Compound; Symmetry; System; Functional; Remark; Result
WMo; P4/nmm; neutral H interstitial, 32-atom cell; DFT-LDA; -; near-Fermi-level density of states (DOS, window half-width ≈ 0.4 eV) 0.610 states/eV per atom
Hf2Ti2N3; C2/m; -; SevenNet-0 (machine-learned potential); without LO-TO splitting; highest-frequency Γ mode without LO–TO splitting 555 cm⁻¹
Ba3O9Ti4; R-3m; Cs-on-Ba substitution (12-fold site), 1/6 substitution; r²SCAN; -; "near-Fermi-level density of states (DOS, window half-width ≈ 0.4 eV) 0.269 states/eV per atom; spin polarization ratio near the Fermi energy 76.45 %; cell spin magnetic moment 6.997 μ_B; maximum local spin moment 0.683 μ_B"
CdSn3Te4(1 1 0) surface; P4/mmm; 15.5 Å thick film; r²SCAN; doubtful: the k-mesh, or the interpolation on it, may be too coarse; near-Fermi-level density of states (DOS, window half-width ≈ 0.2 eV) 0.139 states/eV per atom